- Sc<sub>2</sub>CoSi<sub>3</sub> in Cm, no. 8: r2SCAN elastic constant C<sub>44</sub> 86.2 GPa, elastic constant C<sub>55</sub> 54.0 GPa, elastic constant C<sub>66</sub> 79.8 GPa, elastic constant C<sub>15</sub> -10.0 GPa, elastic constant C<sub>25</sub> 7.5 GPa, elastic constant C<sub>35</sub> 0.8 GPa
- C<sub>12</sub>H<sub>19</sub>BiN<sub>2</sub>O<sub>4</sub>S in Pc, no. 7: r²SCAN+rVV10 calculated spin-orbit-corrected direct band-gap energy 3.98 eV
- Tl<sub>2</sub>RhW<sub>3</sub>O<sub>12</sub> in C2/m, no. 12: r2SCAN local magnetic moment on Rh 0.50 Bohr magnetons
- Ag<sub>6</sub>ZnIn in P4/mmm, no. 123: r2SCAN L* (CIELAB colour) 92, a* (CIELAB colour) -1, CIELAB b* (+ yellow, − blue) 3, C*<sub>ab</sub> 3
- Ra<sub>2</sub>CaPoO<sub>6</sub> in Fm-3m, no. 225: r2SCAN highest pure quadrupole resonance frequency of oxygen 2.00 MHz
- Hf<sub>3</sub>Se in Cmcm, no. 63: r2SCAN DOS at the Fermi level (SOC included) 0.55 per eV per atom
- Rb<sub>2</sub>CeW<sub>3</sub>O<sub>12</sub> in R-3m, no. 166: r²SCAN shifted to the HSE06 gap refractive index n (λ → ∞) 2.13, electronic part of the relative permittivity (ε<sub>el</sub>) 4.53, RI at 589 nm 2.23, birefringence in the long-wavelength limit 0.087, double refraction for 589 nm light 0.102, Abbe number 15
- La<sub>3</sub>Cu<sub>4</sub>Zn<sub>4</sub> in Immm, no. 71: r2SCAN reflectivity at 450 nm 56 %, reflectivity at 550 nm 61 %, reflectivity at 633 nm 68 %, reflectivity at 650 nm 70 %
- Hg2As3Cl in C2/c: r²SCAN+rVV10 average electron effective mass 0.43 m₀
- NaCoMnCl<sub>6</sub> in C2/c, no. 15: r²SCAN+U net spin moment 0.44 μB per atom
- MgMo<sub>2</sub>O<sub>4</sub> in Cm, no. 8: r²SCAN+U shifted to the HSE06 gap refractive index n (λ → ∞) 2.27, electronic part of the relative permittivity (ε<sub>el</sub>) 5.16, RI at 589 nm 2.39, birefringence in the long-wavelength limit 0.106, double refraction for 589 nm light 0.133, direct optical absorption onset E<sub>onset</sub> at 1 μm⁻¹ 2.68 eV
- NiGaS<sub>2</sub> in P-4m2, no. 115: r2SCAN local magnetic moment on Ni 0.87 Bohr magnetons, local magnetic moment on S 0.06 Bohr magnetons
- K<sub>2</sub>CuPdF<sub>6</sub> in I4/mmm, no. 139: r²SCAN+U nearest-neighbour Cu–F distance 1.92 angstrom, nearest-neighbour Pd–F distance 2.13 angstrom, nearest-neighbour K–F distance 2.88 angstrom
- CsLa3CCl6 in C2/m: r²SCAN+rVV10 ΔE<sub>hull</sub> 0.0 meV atom⁻¹, energy of cohesion 4.99 eV per atom, ρ<sub>calc</sub> 3.96 g/cm³
- Ta<sub>3</sub>RhAl<sub>2</sub>C in Fd-3m, no. 227: r2SCAN nearest-neighbour Ta–C distance 2.19 angstrom, nearest-neighbour Rh–Al distance 2.53 angstrom
- RbSnICl<sub>2</sub> in P2<sub>1</sub>/m, no. 11: HSE06 calculated band-gap energy 2.72 eV